Calculated properties

* TaMo (Cmmm): DFT (PBEsol) E_f -0.10 eV atom⁻¹